Crystal  Space group  Method  Result
orthorhombic Sc6Au5Zn  Cmmm  r2SCAN meta-GGA  states at the Fermi level per eV per atom of its element (Sc 3d) 0.77; states at the Fermi level per eV per atom of its element (Au 5d) 0.078; states at the Fermi level per eV per atom of its element (Zn 3d) 0.014
rhombohedral Zr3Al4C6  R-3m  r2SCAN meta-GGA  states at the Fermi level per eV per atom of its element (Zr 4d) 0.12; states at the Fermi level per eV per atom of its element (Al 3p) 0.017; states at the Fermi level per eV per atom of its element (C 2p) 0.23
monoclinic Fe3Zn22  C2/m  r2SCAN meta-GGA  states at the Fermi level per eV per atom of its element (Fe 3d) 0.89; states at the Fermi level per eV per atom of its element (Zn 3d) 0.006
Ba2SnBiSb  Pmmn  r2SCAN+rVV10  states at the Fermi level per eV per atom of its element (Ba 5d) 0.33; states at the Fermi level per eV per atom of its element (Sn 5s) 0.053; states at the Fermi level per eV per atom of its element (Sn 5p) 0.44; states at the Fermi level per eV per atom of its element (Bi 6s) 0.019; states at the Fermi level per eV per atom of its element (Bi 6p) 0.42; states at the Fermi level per eV per atom of its element (Sb 5s) 0.029
triclinic Pd2Pt5P2  P-1  r2SCAN meta-GGA  states at the Fermi level per eV per atom of its element (Pd 4d) 0.39; states at the Fermi level per eV per atom of its element (Pt 5d) 0.40; states at the Fermi level per eV per atom of its element (P 3p) 0.30
Ra2AmB6O12  R-3  r2SCAN meta-GGA  states at the Fermi level per eV per atom of its element (Ra 6d) 0.003; states at the Fermi level per eV per atom of its element (Am 6d) 0.00; states at the Fermi level per eV per atom of its element (Am 5f) 0.89; states at the Fermi level per eV per atom of its element (B 2p) 0.003; states at the Fermi level per eV per atom of its element (O 2p) 0.002
Y2HfAg  P4/mmm  r2SCAN meta-GGA  states at the Fermi level per eV per atom of its element (Y 4d) 0.89; states at the Fermi level per eV per atom of its element (Hf 5d) 1.20; states at the Fermi level per eV per atom of its element (Ag 4d) 0.035
tetragonal NaPu4Br10  I4/m  r2SCAN+U  states at the Fermi level per eV per atom of its element (Pu 6d) 0.024; states at the Fermi level per eV per atom of its element (Pu 5f) 3.20; states at the Fermi level per eV per atom of its element (Br 4p) 0.023
orthorhombic CaPd  Pnma  r2SCAN meta-GGA  states at the Fermi level per eV per atom of its element (Ca 3d) 0.26; states at the Fermi level per eV per atom of its element (Pd 4d) 0.090
orthorhombic AcGa  Cmcm  r2SCAN meta-GGA  states at the Fermi level per eV per atom of its element (Ac 6d) 0.64; states at the Fermi level per eV per atom of its element (Ac 5f) 0.058; states at the Fermi level per eV per atom of its element (Ga 4s) 0.022; states at the Fermi level per eV per atom of its element (Ga 4p) 0.25
Sc2CoNi  Fm-3m  r2SCAN meta-GGA  states at the Fermi level per eV per atom of its element (Sc 3d) 0.35; states at the Fermi level per eV per atom of its element (Co 3d) 0.12; states at the Fermi level per eV per atom of its element (Ni 3d) 0.11
orthorhombic Ca3Ir6P5  Pmmn  r2SCAN meta-GGA  states at the Fermi level per eV per atom of its element (Ca 3d) 0.22; states at the Fermi level per eV per atom of its element (Ir 5d) 0.36; states at the Fermi level per eV per atom of its element (P 3p) 0.24
La8Al3Ge9  C2/m  r2SCAN meta-GGA  states at the Fermi level per eV per atom of its element (La 5d) 0.56; states at the Fermi level per eV per atom of its element (La 4f) 0.054; states at the Fermi level per eV per atom of its element (Al 3p) 0.13; states at the Fermi level per eV per atom of its element (Ge 4s) 0.026; states at the Fermi level per eV per atom of its element (Ge 4p) 0.21
orthorhombic Mg6GaSi2  Immm  r2SCAN meta-GGA  states at the Fermi level per eV per atom of its element (Ga 4s) 0.072; states at the Fermi level per eV per atom of its element (Ga 4p) 0.48; states at the Fermi level per eV per atom of its element (Si 3p) 0.33
tetragonal SrIrAlSi2  I-4m2  r2SCAN meta-GGA  states at the Fermi level per eV per atom of its element (Sr 4d) 0.31; states at the Fermi level per eV per atom of its element (Ir 5d) 0.46; states at the Fermi level per eV per atom of its element (Al 3p) 0.082; states at the Fermi level per eV per atom of its element (Si 3p) 0.20
monoclinic NaCuSe3  C2/c  r2SCAN meta-GGA  states at the Fermi level per eV per atom of its element (Cu 3d) 0.22; states at the Fermi level per eV per atom of its element (Se 4p) 0.38